SiH$_{3}$Cl on Co/Si-terminated CoSi(100) + 1.3 iPr-amd/nm² precoverage, 1.56 nm² cell, iPr-amd: N,N'-diisopropylacetamidinate
functional: optB88-vdW//rev-vdW-DF2
remark: the same calculation in rev-vdW-DF2 missed its lab check on clean surfaces; it may split as it lands
adsorption energy E$_{ads}$ (negative = bound): -1.63 eV

SiH$_{3}$N(CH$_{3}$)$_{2}$ adsorbed on an IrSi(011) slab (axes b < a < c), Si-terminated and precovered with 19.1 Ir per nm², cell cross-section 1.57 nm^2
functional: RPBE//rev-vdW-DF2
remark: the same calculation in rev-vdW-DF2 missed its lab check on clean surfaces; it may split as it lands
adsorption energy E$_{ads}$ (negative = bound): -0.54 eV

AlMe2(OiPr) adsorbed on bare wurtzite ZnO(10-10), coverage 0.75 per nm², intact
functional: rev-vdW-DF2//r2SCAN+rVV10
remark: not checked against measurements; counts from the monomer, though the vapour can be largely dimers
adsorption energy (negative if bound): -2.80 eV

BCl$_{3}$ adsorbed on the clean IrO$_{2}$(110) surface, molecular adsorption, coverage 0.83 nm⁻²
functional: rev-vdW-DF2
remark: the same calculation in r2SCAN+rVV10 missed its lab check; the thin slab distorts; at best metastable, as a reacted form is lower in r2SCAN+rVV10
adsorption energy (negative if bound): -2.02 eV

SiH$_{2}$Cl$_{2}$ on a GaN(0001) slab with 75% as many Cl as top Ga atoms, molecular adsorption, coverage 0.95 nm⁻²
functional: RPBE-D3//r2SCAN+rVV10
remark: not checked against measurements; the slab has an unscreened polarization field
adsorption energy (negative if bound): -0.27 eV

AlH$_{2}$(CH$_{3}$)(ads) on NiAl(100) with Al termination
functional: optB88-vdW//rev-vdW-DF2
remark: the same calculation in rev-vdW-DF2 missed its lab check
adsorption energy E$_{ads}$ (negative = bound): -2.73 eV
formation energy relative to Al(s), CH$_{4}$(g) and H$_{2}$(g): -1.33 eV

SiH(CH3)3 adsorbed on Ir(111) precovered with 7.8 Si per nm², 1.03 nm² cell
functional: rev-vdW-DF2
remark: this method missed its lab check on clean surfaces
adsorption energy E$_{ads}$ (negative = bound): -0.40 eV

ZnEt2 adsorbed on GaAs(100)-(2×2), ending in As dimers with one H each, molecular adsorption, coverage 0.78 nm⁻²
functional: ωB97M-V//r2SCAN+rVV10
remark: not checked against measurements
adsorption energy (negative if bound): -0.76 eV

NO adsorbed on hydroxylated monoclinic HfO2(001), with 7.6 bridging OH per nm², coverage 0.95 per nm², intact
functional: ωB97M-V//r2SCAN+rVV10
remark: not checked against measurements
adsorption energy (negative if bound): -0.33 eV

CH$_{2}$CNH adsorbate on the Co/Si-terminated CoSi$_{2}$(110) facet
functional: r2SCAN+rVV10//rev-vdW-DF2
remark: the same calculation in rev-vdW-DF2 missed its lab check
adsorption energy E$_{ads}$ (negative = bound): -2.68 eV
E$_{f}$ [CH$_{4}$(g)/NH$_{3}$(g)/H$_{2}$(g) reference]: 2.09 eV

Mo((CH3)3CN)2(N(CH3)2)2 adsorbed on Si-terminated tetragonal MoSi2(112) precovered with 1.8 (CH3)3CN per nm², cell cross-section 1.65 nm^2
functional: optB88-vdW//rev-vdW-DF2
remark: the same calculation in rev-vdW-DF2 missed its lab check on clean surfaces; the surface itself rearranges
adsorption energy E$_{ads}$ (negative = bound): -1.84 eV
change in adsorbate binding energy from the clean surface (positive = weakened, negative = strengthened): 1.42 eV

pyridine adsorbed on fluorinated rutile GeO2(110), with 5.6 terminal F and 5.6 bridging F per nm², molecular adsorption, coverage 0.93 nm⁻²
functional: rev-vdW-DF2//r2SCAN+rVV10
remark: not checked against measurements; the gap nearly closes, so it's sensitive to the cell and method; depends on the slab's thickness
adsorption energy (negative if bound): -0.56 eV

O$_{2}$/fluorinated hexagonal La$_{2}$O$_{3}$(0001), 15.0 nm⁻² F, molecular adsorption, coverage 0.83 nm⁻²
functional: r2SCAN+rVV10
remark: not checked against measurements; one of several forms of this termination; the surface is metastable, as it has a lower form
adsorption energy (negative if bound): -0.19 eV

NiCp(NO) adsorbed on Ni-terminated δ-Ni2Si(100) (axes b < a < c) precovered with 5.7 CH3 per nm², cell cross-section 1.05 nm^2
functional: rev-vdW-DF2
remark: this method missed its lab check on clean surfaces; the layer rearranges into a higher form than its reference, and a lower one may exist
adsorption energy E$_{ads}$ (negative = bound): -1.47 eV

RuCp2 adsorbed on fluorinated α-Al2O3(0001), with 5.1 terminal F and 5.1 bridging F per nm², molecular adsorption, coverage 0.73 nm⁻²
functional: HSE06-D3//r2SCAN+rVV10
remark: not checked against measurements; a bond of the surface opens
adsorption energy (negative if bound): -1.14 eV

TiI₄ adsorbate on Al-terminated Al₃Ti(110) bearing 6.4 I atoms nm⁻², A = 1.4 nm²
functional: rev-vdW-DF2
remark: this method missed its lab check on clean surfaces; the layer has a lower arrangement that the search missed
adsorption energy E$_{ads}$ (negative = bound): -0.60 eV

Si$_{2}$H$_{6}$ adsorbed on the clean InP(110) surface, molecular adsorption, coverage 0.68 nm⁻²
functional: rev-vdW-DF2//r2SCAN+rVV10
remark: the same calculation in r2SCAN+rVV10 missed its lab check
adsorption energy (negative if bound): -0.54 eV

Al(Me-amd)Cl2 adsorbed on Al/Cu-terminated θ-CuAl2(101), Me-amd: N,N'-dimethylacetamidinate
functional: optB88-vdW//rev-vdW-DF2
remark: the same calculation in rev-vdW-DF2 missed its lab check; some starts fell apart, so it may be short-lived
adsorption energy E$_{ads}$ (negative = bound): -1.61 eV
formation energy with Al(s), CH$_{4}$(g), NH$_{3}$(g), HCl(g) and H$_{2}$(g) as reference species: -1.02 eV

PH3 adsorbed on hydroxylated MgO(111), with 13.1 bridging OH per nm², coverage 1.09 per nm², intact
functional: HSE06-D3//r2SCAN+rVV10
remark: not checked against measurements
adsorption energy (negative if bound): -0.29 eV

SiH$_{3}$N(CH$_{3}$)$_{2}$/Mo$_{3}$Si(110) (Si termination, PF$_{3}$ precoverage 3.7 nm⁻²), cell cross-section 1.35 nm^2
functional: r2SCAN+rVV10//rev-vdW-DF2
remark: the same calculation in rev-vdW-DF2 missed its lab check on clean surfaces; the layer rearranges into a higher form than its reference, and a lower one may exist
adsorption energy E$_{ads}$ (negative = bound): -1.64 eV
change in adsorbate binding energy from the clean surface (positive = weakened, negative = strengthened): 0.82 eV

SiH2Cl2 adsorbed on Ge(111), with one Cl on each top Ge atom, coverage 0.80 per nm², intact
functional: rev-vdW-DF2//r2SCAN+rVV10
remark: not checked against measurements
adsorption energy (negative if bound): -0.23 eV

Ta(NtBu)(NEt2)3 adsorbed on Si0.5Ge0.5(100), with OH on each dimer's Si and H on its Ge, on alternate sides of the row, molecular adsorption, coverage 0.41 nm⁻²
functional: rev-vdW-DF2//r2SCAN+rVV10
remark: not checked against measurements; one random arrangement of the alloy
adsorption energy (negative if bound): -1.04 eV

Rh(EtCp)(cod) adsorbed on Rh(100), cod: 1,5-cyclooctadiene
functional: r2SCAN+rVV10//rev-vdW-DF2
remark: the same calculation in rev-vdW-DF2 missed its lab check; an adsorbed state has a lower form, perhaps behind a barrier
adsorption energy E$_{ads}$ (negative = bound): -2.43 eV
formation energy relative to Rh(s), CH$_{4}$(g) and H$_{2}$(g): 14.43 eV

SiH2I2 adsorbed on θ-TaN(0001), with a full layer of NH in the places of the next N, coverage 1.12 per nm², intact
functional: rev-vdW-DF2
remark: not checked against measurements; an idealized termination; at best metastable, as a reacted form is lower in r2SCAN+rVV10
adsorption energy (negative if bound): -0.44 eV

WCl$_{5}$ on clean β-Ga$_{2}$O$_{3}$(010), molecular adsorption, coverage 0.73 nm⁻²
functional: r2SCAN+rVV10
remark: not checked against measurements; the surface is metastable, as it has a lower form; at best metastable, as a reacted form is lower in r2SCAN+rVV10; a bond of the surface opens
adsorption energy (negative if bound): -3.93 eV

BH$_{3}$(ads) on O-precovered Ru(0001) with an O areal density of 11.8 × 10^14 cm⁻², cell cross-section 1.02 nm^2
functional: RPBE//rev-vdW-DF2
remark: the same calculation in rev-vdW-DF2 missed its lab check on clean surfaces
adsorption energy E$_{ads}$ (negative = bound): -0.79 eV
change in adsorbate binding energy from the clean surface (positive = weakened, negative = strengthened): 1.58 eV

cyclo[C(CH$_{2}$)CHCHCHCH] on D0₂₃ ZrAl$_{3}$(110) with Al termination
functional: RPBE//rev-vdW-DF2
remark: the same calculation in rev-vdW-DF2 missed its lab check
adsorption energy E$_{ads}$ (negative = bound): -0.99 eV
energy of formation from CH$_{4}$(g) and H$_{2}$(g): 7.44 eV

CoCp2 adsorbed on bare Al(111), molecular adsorption, coverage 0.91 nm⁻²
functional: rev-vdW-DF2
remark: the same calculation in r2SCAN+rVV10 missed its lab check
adsorption energy (negative if bound): -0.81 eV

SiH$_{2}$I$_{2}$ adsorbed on the clean In$_{0.5}$Ga$_{0.5}$As(110) surface, molecular adsorption, coverage 0.69 nm⁻²
functional: HSE06-D3//r2SCAN+rVV10
remark: the same calculation in r2SCAN+rVV10 missed its lab check; the alloy is an ordered stand-in; at best metastable, as a reacted form is lower in r2SCAN+rVV10
adsorption energy (negative if bound): -1.21 eV

HCl on Si-terminated tetragonal WSi$_{2}$(112) in the presence of preadsorbed fluorine (12.1 × 10¹⁴ atoms/cm²), cell cross-section 1.24 nm^2
functional: rev-vdW-DF2
remark: this method missed its lab check on clean surfaces; the surface itself rearranges; the layer has a lower arrangement that the search missed; the search may have missed a lower arrangement of the layer; may include a further rebuilding of the surface
adsorption energy E$_{ads}$ (negative = bound): -0.25 eV
change in adsorbate binding energy from the clean surface (positive = weakened, negative = strengthened): 0.02 eV

HBr on unterminated 4H-SiC(11$\bar{2}$0), molecular adsorption, coverage 0.93 nm⁻²
functional: HSE06-D3//r2SCAN+rVV10
remark: the same calculation in r2SCAN+rVV10 missed its lab check; at best metastable, as a reacted form is lower in r2SCAN+rVV10
adsorption energy (negative if bound): -0.72 eV

OH on β-Si$_{3}$N$_{4}$(10$\bar{1}$0) with surface coverages of 4.5 NH$_{2}$/nm² and 4.5 NH/nm², molecular adsorption, coverage 0.76 nm⁻²
functional: r2SCAN+rVV10
remark: not checked against measurements; at best metastable, as a reacted form is lower in r2SCAN+rVV10; a bond of the surface opens
adsorption energy (negative if bound): -1.22 eV